Calculated properties

LaIrGeO (space group P4/nmm)
functional: DFT-r2SCAN
bulk modulus: 101 GPa

Rb2NaMnF6 (space group I4/mmm)
functional: r2SCAN+U
minimum optical phonon frequency at q = 0: 80 cm⁻¹

L12 VPd3
functional: r2SCAN, with independent particles
thin-film extinction coefficient (k) at λ = 365 nm: 3.50
film RI at 365 nm: 2.42

fergusonite YNbO4 (space group C2/c)
functional: DFT-r2SCAN
density: 5.53 g/cm^3
energy relative to competing phases: -113 meV per atom
atomization energy per atom: 7.12 eV atom⁻¹
expt.: density 5.52 g/cm³

Cu2C6N5H4Br (space group Cc), (111) surface
functional: r2SCAN+rVV10
remark: perhaps lowered by a distortion
γ_surf: 0.36 J/m2

ScInSn (space group Cmcm)
functional: DFT-r2SCAN
formation energy from the elements: -0.48 eV atom⁻¹

(01-15)-oriented Ca3GdTe4 surface (space group R-3m)
functional: DFT-r2SCAN
γ_surf: 0.53 J/m2

HoAlO3 (space group Pnma)
functional: DFT-HSE06
remark: 4f levels left out
calculated smallest direct gap: 7.65 eV
calculated band-gap energy (incl. SOC): 7.57 eV